N substituting for O (6-fold site) in Cs2CaCd2O4 (C2/m) (1 in 12) was studied in r2SCAN, where its length of lattice vector a equals 13.70 Å, its lattice constant b equals 3.794 Å, its lattice parameter c equals 9.455 Å, its average distance from the dopant site to its nearest neighbor equals 2.113 Å and its change in cell volume per atom equals 0.842 %.